Calculated properties

We ran LDA on rhombohedral CdSnO3 ((10-10) in-plane biaxial strain of +1.2%) and found that its average volume per atom is 13 Å3/atom.
We ran MS-PBEl on ordered In0.75Al0.25Sb (R3m) and found that its average volume per atom is 34 Å3/atom.
When the indium vanadium nickel selenide In3V2NiSe6 (P-62m) is calculated with r2SCAN, the average volume per atom is 23 Å3/atom.
We ran PET-OMat-S (machine-learned potential) on Sc3PtZn2 (P-3m1) and found that its average volume per atom is 18 Å3/atom.
We ran Stillinger-Weber (force field) on Hg1 S1 Se1 Zn1 (P3m1) ((0001) in-plane biaxial strain of +2%) and found that its average volume per atom is 24 Å3/atom.
When the lanthanum zinc germanide LaZnGe (P4/nmm) is calculated with optB88-vdW, the average volume per atom is 24 Å3/atom.
When Au1 La1 O1 S1 (Cmme) is calculated with PBEsol, the average volume per atom is 19 Å3/atom.
We ran HSEsol on the Re-Co-Zn compound Re2CoZn (P4mm) and found that its average volume per atom is 14 Å3/atom.